Simulation summary

| compound | symmetry | system | functional | result |
|---|---|---|---|---|
| MnFeCrO4 | Imma | - | r²SCAN+U | OER overpotential 0.83 V; Gibbs free energy change for converting adsorbed OH to adsorbed O 1.05 eV; OH adsorption free energy 0.71 eV |
| CoMnO2 | R-3m | - | r²SCAN+U | OER overpotential 0.35 V; Gibbs free energy change for converting adsorbed OH to adsorbed O 1.58 eV; OH adsorption free energy 1.34 eV; unsigned offset of the step free energy ΔG(OH → O) from 1.6 eV 0.02 eV |
| monoclinic Sr2MnMoO6 | - | - | r²SCAN+U | OER overpotential 1.02 V; Gibbs free energy change for converting adsorbed OH to adsorbed O 1.37 eV; OH adsorption free energy -0.91 eV; unsigned offset of the step free energy ΔG(OH → O) from 1.6 eV 0.23 eV |
| chromium ferrite (Fe2CrO4) | P4122 | face: (1 1 0) | r²SCAN+U | OER overpotential 0.61 V; Gibbs free energy change for converting adsorbed OH to adsorbed O 1.19 eV; OH adsorption free energy 0.49 eV |
| Co2As2O7 | P21/c | - | r2SCAN | OER overpotential 0.30 V; Gibbs free energy change for converting adsorbed OH to adsorbed O 1.53 eV; OH adsorption free energy 1.38 eV; unsigned offset of the step free energy ΔG(OH → O) from 1.6 eV 0.07 eV |
| iron(II) molybdate (FeMoO4) | P-1 | - | r²SCAN+U | OER overpotential 0.51 V; Gibbs free energy change for converting adsorbed OH to adsorbed O 1.40 eV; OH adsorption free energy 1.74 eV; unsigned offset of the step free energy ΔG(OH → O) from 1.6 eV 0.20 eV |
| CrVO4 | Imma | - | r²SCAN+U | OER overpotential 0.69 V; Gibbs free energy change for converting adsorbed OH to adsorbed O 0.96 eV; OH adsorption free energy 0.97 eV; unsigned offset of the step free energy ΔG(OH → O) from 1.6 eV 0.64 eV |
| NiMnO2 | R-3m | - | r²SCAN+U | OER overpotential 0.83 V; Gibbs free energy change for converting adsorbed OH to adsorbed O 2.06 eV; OH adsorption free energy 0.94 eV |
| Na2CaMn2GeV2O12 | I41/acd | - | r2SCAN | OER overpotential 0.62 V; Gibbs free energy change for converting adsorbed OH to adsorbed O 1.42 eV; OH adsorption free energy 0.59 eV; unsigned offset of the step free energy ΔG(OH → O) from 1.6 eV 0.18 eV |
| CrNbMo2O10 | P21/m | - | r²SCAN+U | OER overpotential 0.25 V; Gibbs free energy change for converting adsorbed OH to adsorbed O 1.31 eV; OH adsorption free energy 1.48 eV |
| GaCrMo2O8 | Immm | - | r²SCAN+U | OER overpotential 0.43 V; Gibbs free energy change for converting adsorbed OH to adsorbed O 1.61 eV; OH adsorption free energy 0.82 eV; unsigned offset of the step free energy ΔG(OH → O) from 1.6 eV 0.01 eV |
| NbW2O8 | P212121 | - | r²SCAN+U | OER overpotential 2.27 V; Gibbs free energy change for converting adsorbed OH to adsorbed O 0.22 eV; OH adsorption free energy -0.59 eV; unsigned offset of the step free energy ΔG(OH → O) from 1.6 eV 1.38 eV |
| ferrotapiolite (iron(II) tantalate) | - | - | r²SCAN+U | OER overpotential 0.51 V; Gibbs free energy change for converting adsorbed OH to adsorbed O 1.61 eV; OH adsorption free energy 0.05 eV; unsigned offset of the step free energy ΔG(OH → O) from 1.6 eV 0.01 eV |
| SrCaFe2O5 | P212121 | face: (0 0 1) | r2SCAN | OER overpotential 0.57 V; Gibbs free energy change for converting adsorbed OH to adsorbed O 1.62 eV; OH adsorption free energy -0.24 eV |
| MoO(PO4) | P4/n | - | r²SCAN+U | OER overpotential 0.87 V; Gibbs free energy change for converting adsorbed OH to adsorbed O 1.12 eV; OH adsorption free energy 1.61 eV; unsigned offset of the step free energy ΔG(OH → O) from 1.6 eV 0.48 eV |
| α-Fe2O3 | R-3c | face: (0 0 1) | r²SCAN+U | OER overpotential 0.99 V; Gibbs free energy change for converting adsorbed OH to adsorbed O 2.22 eV; OH adsorption free energy 1.19 eV |
| Ni3CoO4 | Pm-3m | - | r²SCAN+U | OER overpotential 0.55 V; Gibbs free energy change for converting adsorbed OH to adsorbed O 1.78 eV; OH adsorption free energy 1.34 eV; unsigned offset of the step free energy ΔG(OH → O) from 1.6 eV 0.18 eV |
| inverse spinel CuFe2O4 | Imma | face: (0 0 1) | r2SCAN | OER overpotential 0.83 V; Gibbs free energy change for converting adsorbed OH to adsorbed O 1.31 eV; OH adsorption free energy 0.97 eV |
| sodium cobalt silicate (Na2CoSiO4) | Pc | face: (0 1 0), u: Co 4 | r²SCAN+U with 4 eV on Co | OER overpotential 1.10 V; Gibbs free energy change for converting adsorbed OH to adsorbed O 2.33 eV; OH adsorption free energy 0.77 eV |
| USbO5 | C2/c | - | r²SCAN+U | OER overpotential 0.62 V; Gibbs free energy change for converting adsorbed OH to adsorbed O 1.85 eV; OH adsorption free energy 0.68 eV; unsigned offset of the step free energy ΔG(OH → O) from 1.6 eV 0.25 eV |
| Cr2MoO6 | P42/mnm | - | r²SCAN+U | OER overpotential 0.64 V; Gibbs free energy change for converting adsorbed OH to adsorbed O 1.07 eV; OH adsorption free energy 1.04 eV; unsigned offset of the step free energy ΔG(OH → O) from 1.6 eV 0.53 eV |
| Na5Nd4Cu(BO3)6 | Cm | - | r2SCAN | OER overpotential 0.74 V; Gibbs free energy change for converting adsorbed OH to adsorbed O 1.97 eV; OH adsorption free energy 0.24 eV; unsigned offset of the step free energy ΔG(OH → O) from 1.6 eV 0.37 eV |
| NiMn2TiO6 | R-3 | - | r²SCAN+U | OER overpotential 0.55 V; Gibbs free energy change for converting adsorbed OH to adsorbed O 1.78 eV; OH adsorption free energy 0.90 eV |
| brannerite-type manganese metavanadate | - | face: (1 0 -1) | r²SCAN+U | OER overpotential 0.88 V; Gibbs free energy change for converting adsorbed OH to adsorbed O 2.11 eV; OH adsorption free energy 1.49 eV |